First-principles data

Formula	Symmetry	System	Theory	Remark	Result
Ni4AuGa3	P4/mmm	neutral Ni_Ga (site 2 of 3), periodic cell with 32 atoms	r2SCAN meta-GGA	doubtful: the result may have an error that comes from the set-up or the analysis	mean radial displacement of the defect's first coordination shell (positive outward) -0.010 Å
LiCu2Si	Fm-3m	Fe_Cu, substitution level 1/16	DFT (PBEsol)	-	mean density of states in a window of roughly ±0.4 eV centred on EF 0.261 states/eV per atom; near-EF spin polarization -6.04 %; maximum local spin moment 1.576 μ_B
MgPd4Sb	C2/m	neutral Va_Pd (next to 3 Mg, 7 Pd and 2 Sb), periodic cell with 36 atoms	DFT (PBEsol)	-	mean density of states in a window of roughly ±0.4 eV centred on EF 0.391 states/eV per atom
MgGeP2	I-42d	Zr substituting for Mg, 1 in 10	r²SCAN+D3(BJ)-ATM	-	total magnetization of the cell 2 μ_B; maximum local spin moment 0.701 μ_B
Zr3PTe14	Cm	intermediate defect pair	r²SCAN+D3(BJ)	doubtful: the cells may differ in a second way, such as a distortion that only some of them made, so their differences needn't come from the stated change	defect pairing energy (negative when pairing is favourable) 0.001 eV
Ni2Al5(001)	C2/c	t_film = 13.2 Å	DFT (PBEsol)	-	mean density of states in a window of roughly ±0.2 eV centred on EF 0.422 states/eV per atom
La2Ni2O5(110)	P42/m	t_film = 9.3 Å	HSE06 hybrid DFT	-	specific surface energy 1.2 J m⁻²
Ni5Ga2Si	I4/mmm	-	r²SCAN+rVV10	doubtful: it includes the strain energy of another functional's geometry	formation energy -0.4 eV per atom
Sc3Pd2Al2Ga2	Pm	-	optB88-vdW	-	mean density of states in a window of roughly ±0.4 eV centred on EF 0.592 states/eV per atom
CoNi6Cu	P4/mmm	Ag substituting for Ni (next to 4 Co and 8 Ni), 1 in 24	DFT (PBEsol)	-	energy of substitution 1.3 eV
Nb3Al2C(001)	P4132	t_film = 7.1 Å	r²SCAN+rVV10	-	specific surface energy 3.0 J m⁻²
RhPdZnAl	P4mm	-	OFR2	-	mean density of states in a window of roughly ±0.4 eV centred on EF 0.318 states/eV per atom